Computed values

Within r²SCAN, silicon atom replacing ruthenium at the Σ3 [1-10](111) symmetric tilt grain boundary in RuAl of CsCl type (one solute per 0.62 nm² of boundary area) (remark: not checked against measurements) is found to have an E_seg at the most stable segregation site, relative to a substitutional site in bulk RuAl (negative if bound) of -1.38 eV.